Computed values

[PBEsol] BiSb (R3m, rhombohedral), (11-20)-plane biaxial strain: +4.5%, cell clamped out of plane: lowest optical phonon at the zone centre (negative if imaginary) = 84.45 cm⁻¹
[PET-OMat-S (machine-learned potential)] Al3AsBi2 (P3m1, trigonal): lowest optical phonon at the zone centre (negative if imaginary) = 33.46 cm⁻¹